Simulation summary

With r2SCAN+U, we obtain for Gd7Cu15AuTaO32 (P1) a volume of 11 Å3/atom.
With r2SCAN+rVV10, we obtain for Sc5N7 (P4/mmm) a volume of 12 Å3/atom.
With r2SCAN+rVV10, we obtain for RaBON(11-20) surface (R3c) an ionization potential (semilocal DFT) of 2.04 eV and an electron affinity χ from a semilocal functional of -0.57 eV.
Calculations on CdGaAlSe4 (I-4) with r2SCAN+rVV10 yield a ρ of 4.89 g/cm³, an energy relative to the most stable decomposition products of 1 meV atom⁻¹ and an atomisation energy per atom of 3.55 eV per atom.
With r2SCAN+rVV10, we obtain for the (121) surface of Ag2CdSi2P4 (I-4) (remark: perhaps lowered by a distortion) an E_surf of 0.8 J/m^2.
Calculations on CdS (cadmium sulfide) (Cmmm) with r2SCAN yield a ΔE_f of -0.7 eV per atom. When CdS (ZnS type) is measured, the formation enthalpy is -162 kJ/mol.
With RPA, on RPBE's structures, we obtain for TiPt6Sn(0001) surface (R-3m) (sites: 1) a hydrogen adsorption energy in the random phase approximation of -0.44 eV.
With r2SCAN, we obtain for Fe4AlB4(141) surface (Immm) an E_surf of 2.4 J/m^2.
With r2SCAN, we obtain for AlTaO4 (aluminum tantalate) (P2/c) a ΔE_f of -3.2 eV per atom.
Calculations on NiPt3Si4(11-1) surface (Pm) (non-spin-polarized) with PBEsol yield an E_surf of 1.5 J/m^2.
With the study of doping limits (r2SCAN, against HSE06's band edges), we obtain for CaAgAsO4 (Pnma) an n-type doping limit (E_CBM − E_F) of 1.39 eV.
Calculations on Rb2TeSe (Pmmn) with r2SCAN+rVV10 yield a magnetization M of 0.0 Bohr magnetons per atom.
With r2SCAN, we obtain for Ta2NbAu2 (I4/mmm) a bulk elastic modulus of 203 GPa.
Calculations on GdSiBO5 (P21/c) with r2SCAN+U, at the ground state's structure yield an estimated energy separation from the Ce³⁺ 5d state to the conduction band minimum of 0.82 eV.
With r2SCAN, we obtain for Ti3Hg4B4 (P-3m1) a ρ of 10.59 g/cm³, an atomisation energy per atom of 4.28 eV per atom and an electronic density of states at the Fermi level N(E_F) of 0.436 per eV per atom.
Calculations on LN-type zinc metatitanate(11-20) surface with r2SCAN+U (remark: with the H2O split) yield an E_ads(H2O) on a metal or metalloid ion of -1.78 eV.